First-principles data

CdAlSbSe (R3m) by MACE-MPA-0+D3(BJ) (machine-learned potential) => incompressibility 50 GPa
In4GeSb2Se (I-42m) by PET-MAD-S 1.6+D3(BJ) (machine-learned potential) => incompressibility 47 GPa